DFT results

We ran PBE on YIn<sub>2</sub>GaO<sub>6</sub> (P-6m2) and found that its density is 5.932 g/cm³, its mean distance to the nearest neighbour is 2.103 Å, its lattice constant a is 3.547 Å, its lattice constant c is 12.44 Å and its mean distance from the Y site to its 5 nearest neighbours is 2.151 Å.
When KNbS<sub>3</sub> (R3m) is calculated with PBE, the volume is 24.1 Å³ per atom.
We ran PBE on CoNi2Cu4 (Imm2) (+2.25% uniaxial strain along [010]) and found that its density of states within about 0.2 eV of the Fermi level is 1.030 states/eV per atom, its spin polarisation near the Fermi level is -58.84 %, its largest spin moment on one atom is 1.634 μB, its energy relative to the unstrained cell is 1.971 meV/atom and its uniaxial stress, positive in tension is 2.580 GPa.
We ran PBEsol on LaZnSn (Ima2) (ε_[010] = +1.6%, uniaxial) and found that its theoretical band gap is 0.00 eV.